DFT results

hydroxylated monoclinic HfO2(-111), with 2.3 terminal OH and 2.3 bridging OH per nm², reaction [C6H6N]* + MoCl5 → Cl* + [C6H6N]MoCl4 at a full inhibitor layer of aniline (bound by aniline + OH* → C6H6N* + H2O; 4.6 per nm²), 1.31 nm² cell
functional: HSE06-D3(BJ)//r2SCAN+rVV10
remark: not checked against measurements
energy change of reaction from isolated reactants to adsorbed products: -1.64 eV

bare Cu(111) slab, H2 adsorbed on a full inhibitor layer of thiophene (bound by thiophene → C4H3S* + ½ H2; 4.7 per nm²), 1.48 nm² cell
functional: rev-vdW-DF2//r2SCAN+rVV10
remark: r2SCAN+rVV10 missed its lab check on layers' densities and losses
molecular adsorption energy (negative if bound): -0.05 eV